Calculated properties

Crystal & Symmetry & Theory & Remark & Result \\
\hline
Ag6In & R-3 & r²SCAN & - & lightness (L*) 94; CIELAB a* (+ red, − green) -3; CIE b* 16; C*ab 16 \\
K₃CeTb₂S₆ & C2/m & HSE06 & 4f levels left out & calculated band gap 2.91 eV \\